{"formula": "21R-SiC", "sg": "R3m, rhombohedral", "case": "pressure: 8 GPa", "experimental value": "SiC (6H, P63mc): hole mass 1 m_e (p-type, Hall measurements)", "xc": "DFT (PBEsol)", "directionally averaged hole effective mass (harmonic mean) [mₑ]": 0.642}
{"formula": "polar orthorhombic HfO2", "sg": "Pca21, orthorhombic", "case": "uniaxially strained by -2.25% along [001], zero transverse strain", "xc": "HLE16", "directionally averaged hole effective mass (harmonic mean) [mₑ]": 2.082}